With PBEsol+DMFT, we obtain for CoPdAgIn (Pmmm) (+4.5% shear strain between [001] and [010]) a largest long-lived d-shell local moment in the paramagnetic state of 1.634 Bohr magnetons, a largest unscreened (instantaneous) d-shell local moment of 1.855 Bohr magnetons and a mass enhancement m*/m of 7.388.
Calculations on NaCl-type strontia (under 4 GPa pressure) with AM05 yield a conduction-band effective mass of 0.50 m_e. In the lab, SrO (Fm-3m) at ambient pressure shows an electron mass of 0.77 m_e (polaron, Hall mobility).
With DFT-PBEsol, we obtain for Ta2Nb2CN (P3m1) (ε_biax = +2% in the (11-20) plane) (remark: without LO-TO splitting) a highest Γ-point phonon frequency of 654 1/cm.
With DFT-r2SCAN, we obtain for ordered Cs0.5Rb0.5Cl (P4/mmm) a frequency of the lowest Γ-point optical mode (negative values denote imaginary frequencies) of 48.24 1/cm, a direction-averaged lattice contribution to the thermal conductivity at 300 K of 0.883 W/m·K, a κL (⊥ c, 300 K) of 0.944 W/m·K, a c-axis lattice thermal conductivity at 300 K of 0.760 W/m·K and a mean phonon thermal conductivity κph at 300 K, excluding phonon-isotope scattering of 0.884 W/m·K.